DFT results

## Ca1 H1 P1 Zn1 (P6<sub>3</sub>mc, #186), (11-20) face, 4.0 Å thick layer
BLYP results
ionization energy: 4.23 eV